Computed values

AgIn4AlTe8 (P-42m), I substituting for Te (next to 1 Al and 2 In), 6.25% I by r2SCAN → lattice constant a 6.366 Å, lattice constant c 12.44 Å, mean distance from the doped site to its 3 nearest neighbours 3.002 Å, change in volume per atom 1.855 %
SrY2F8 (C2) by HSE06 → lattice constant a 13.13 Å, lattice constant b 4.219 Å, lattice constant c 5.620 Å
CsMnBiCl6 (P312) by HSE06 → lattice constant a 6.928 Å, lattice constant c 7.740 Å, density 3.146 g/cm³, mean distance to the nearest neighbour 2.687 Å, shortest distance between two atoms 2.562 Å
triclinic NbS3, point defect Ti(Nb) (site 2 of 2), 1 out of 8 by r2SCAN+D3(BJ) → lattice constant a 4.978 Å, lattice constant b 6.723 Å, lattice constant c 9.091 Å, mean distance from the doped site to its 8 nearest neighbours 2.539 Å, change in volume per atom -0.888 %
Rb2Mg3GeP4 (C222), point defect C(P), 1 out of 16 by HSE06 → lattice constant a 5.969 Å, lattice constant b 14.40 Å, lattice constant c 5.973 Å, mean distance from the doped site to its 4 nearest neighbours 2.148 Å, change in volume per atom -0.874 %
Cs2NiP2S6 (P21/c), Rb substituting for Cs, 1 in 8 by r2SCAN → lattice constant a 5.952 Å, lattice constant b 12.81 Å, lattice constant c 9.445 Å, mean distance from the doped site to its 17 nearest neighbours 3.913 Å, change in volume per atom -0.851 %
Ba4Zn2Si4SO13 (P1) by HSE06 → lattice constant a 6.896 Å, lattice constant b 7.029 Å, lattice constant c 8.491 Å
Au4Cu3Zn (C2/m) by r2SCAN → lattice constant a 11.54 Å, lattice constant b 11.59 Å, lattice constant c 7.648 Å
Rb2TiF5 (P4/mmm), point defect O(F) (2-fold site), 1 out of 20 by r2SCAN → lattice constant a 6.247 Å, lattice constant c 3.936 Å, mean distance from the doped site to its 2 nearest neighbours 1.834 Å, change in volume per atom -1.145 %
CaPtPdIn (F-43m) by r2SCAN → lattice constant a 6.715 Å
Ga2Al2PAs3 (Cm), B substituting for Ga (site 1 of 3), 25% B by HSE06 → lattice constant a 10.99 Å, lattice constant b 7.787 Å, lattice constant c 9.558 Å, mean distance from the doped site to its 4 nearest neighbours 2.116 Å, change in volume per atom -6.107 %
WRuNiSi3 (R3m) by r2SCAN → lattice constant a 3.900 Å, lattice constant c 20.04 Å, density 8.075 g/cm³, mean distance to the nearest neighbour 2.409 Å, shortest distance between two atoms 2.393 Å